| Formula | Symmetry | System | Method | Remark | Result |
|---|---|---|---|---|---|
| Al₂BaSi₂ | I4/mmm | (101) slab, t_film = 16.0 Å | DFT-HSE06 | - | WF 4.14 eV |
| AlTa₂W | P4/mmm | (110) slab, t_film = 7.0 Å | r²SCAN+SOC | - | surface energy per unit area 2.49 J/m^2 |
| CNTi₂ | P1̄ | O_C (site 1 of 2), 1 out of 6 | DFT (LDA) | doubtful: it includes the strain energy of another functional's geometry | substitution energy -4.46 eV |
| AgPtY | Cmcm | (010) slab, t_film = 4.8 Å | DFT-HSE06 | - | near-Fermi-level density of states (DOS, window half-width ≈ 0.2 eV) 0.380 states/eV per atom |